r²SCAN run on PtSi4P4 (space group P1) finished: mean Bader charge (Pt) = -1.06 e, mean Bader charge (Si) = 1.75 e, mean Bader charge (P) = -1.49 e
r²SCAN run on La8IrZn2 (space group C2/m) finished: reflectance (450 nm) = 60 %, reflectance (550 nm) = 65 %, reflectance (633 nm) = 66 %, reflectance (650 nm) = 66 %
r²SCAN run on Fe2MnAl (space group I4mm) finished: mean Bader charge (Fe) = -0.48 e, mean Bader charge (Mn) = -0.15 e, mean Bader charge (Al) = 1.10 e
r²SCAN run on BiCrS2 (space group R-3m) finished: states at the Fermi level per eV per atom of its element (Bi 6s) = 0.027, states at the Fermi level per eV per atom of its element (Bi 6p) = 0.40, states at the Fermi level per eV per atom of its element (Cr 3d) = 0.033, states at the Fermi level per eV per atom of its element (S 3p) = 0.019
r2SCAN+rVV10 run on Tl3La3HfSe8 (space group R-3m) finished: nearest neighbours (Hf–Se) = 2.71 Å, nearest neighbours (La–Se) = 2.97 Å, nearest neighbours (Tl–Se) = 3.28 Å
r2SCAN+rVV10 run on C12H12N6O2 (space group P21/c) finished: hole mass (at 10° from the normal to the bc plane) = 5.2 m_e, hole mass (along b) = 9.1 m_e, hole mass (at 10° from c) = 19 m_e
r²SCAN run on Sr2Pd3Au (space group R-3m) finished: shear modulus = 35.3 GPa, Young's modulus = 93.5 GPa, Poisson ratio = 0.33, density = 9.19 g/cm³, hydrostatic bulk modulus = 89.3 GPa, universal anisotropy index = 0.32
r²SCAN run on KSc2InS4 (space group P-6m2) finished: nearest neighbours (Sc–S) = 2.60 Å, nearest neighbours (K–S) = 3.13 Å, nearest neighbours (In–S) = 3.15 Å